Crystal & Symmetry & Theory & Result & observed \\
\hline
tetragonal Ag5InMg4 & P4/mmm & DFT-r2SCAN & volumetric mass density 6.81 g/cm^3; energy relative to competing phases 16 meV atom⁻¹; cohesive energy per atom 2.54 eV per atom; N(EF) 0.25 per eV per atom & - \\
hexagonal Ag2Ba & P6/mmm & DFT-r2SCAN & volumetric mass density 6.55 g/cm^3; energy relative to competing phases -34 meV atom⁻¹; N(EF) 0.34 per eV per atom & - \\
TaNiAl & Amm2 & DFT-r2SCAN & volumetric mass density 10.61 g/cm^3; energy relative to competing phases 34 meV atom⁻¹; cohesive energy per atom 5.86 eV per atom; N(EF) 0.77 per eV per atom & - \\
orthorhombic GaTiV2 & Cmcm & DFT-PBEsol & volumetric mass density 6.33 g/cm^3; energy relative to competing phases 44 meV atom⁻¹; N(EF) 1.05 per eV per atom & - \\
rhombohedral FOY & - & DFT-r2SCAN & volumetric mass density 5.23 g/cm^3; energy relative to competing phases -28 meV atom⁻¹; cohesive energy per atom 6.82 eV per atom & density 5.23 g/cm³ (rhombohedral, powder, X-ray density, X-ray diffraction) \\
monoclinic LaO11Ta3Zr & C2 & r²SCAN+rVV10 & volumetric mass density 7.42 g/cm^3; energy relative to competing phases 10 meV atom⁻¹; cohesive energy per atom 7.59 eV per atom & - \\
hexagonal GeNi2Sc & P63/mmc & DFT-r2SCAN & volumetric mass density 6.91 g/cm^3; energy relative to competing phases 27 meV atom⁻¹; cohesive energy per atom 4.94 eV per atom; N(EF) 0.51 per eV per atom & - \\
orthorhombic GeSr2 & - & DFT-r2SCAN & volumetric mass density 4.07 g/cm^3; energy relative to competing phases -59 meV atom⁻¹; cohesive energy per atom 3.14 eV per atom & - \\
monoclinic LuO6TaTi & P21/c & DFT-r2SCAN & volumetric mass density 8.03 g/cm^3; energy relative to competing phases -3 meV atom⁻¹; cohesive energy per atom 7.24 eV per atom & - \\
Sr16Mn7SnMo8O48 & P-1 & r²SCAN+U & volumetric mass density 5.54 g/cm^3; energy relative to competing phases 5 meV atom⁻¹ & - \\
tetragonal Al2MgTe4 & I-4 & r²SCAN+rVV10 & volumetric mass density 4.33 g/cm^3; energy relative to competing phases -19 meV atom⁻¹; cohesive energy per atom 3.45 eV per atom & - \\
Zn2Si2As3P & C2 & r²SCAN+rVV10 & volumetric mass density 4.47 g/cm^3; energy relative to competing phases 3 meV atom⁻¹; cohesive energy per atom 3.51 eV per atom & - \\